* freestanding (111)-oriented Hf₀.₅Zr₀.₅O₂ thin film 5 cation layers thick, cut from the ferroelectric orthorhombic Pca2_1 phase, polar along c, Hf and Zr ordered in alternate layers, after adsorption of 1 HCl on each face of the 45 Å² cell: r²SCAN+rVV10 (remark: not checked against measurements; sensitive to the arrangement of H; the k-mesh can miss a band edge) E_vac − E_CBM(bulk) at the positive polar face 2.88 eV, electron affinity (EA) based on the bulk conduction band edge, on the face with negative polarisation charge 4.48 eV
* free-standing ZrO₂ slab (parent phase: antipolar orthorhombic Pbca, orientation: (210), cation layers: 5), Miller indices referred to a 10.1 × 5.3 × 5.1 Å cell, clean surface: one-shot HSE06 on r²SCAN+rVV10 orbitals and geometries (remark: not checked against measurements; the k-mesh can miss a band edge) electron affinity (E_vac − bulk E_C), higher-E_vac face 1.54 eV, electron affinity E_vac − E_C (bulk E_C, lower of the two faces' vacuum levels) 1.44 eV
* freestanding (110)-oriented HfO₂ thin film 8 cation layers thick, cut from the ferroelectric orthorhombic Pca2_1 phase, P ∥ c, 3 NH₃(ads) per face, 36 Å² cell: r²SCAN+rVV10 (remark: not checked against measurements; some molecules are loosely bound and turn easily; sensitive to the arrangement of H; the k-mesh can miss a band edge) electron affinity measured from the bulk E_C to the mean of the two surface vacuum levels 0.42 eV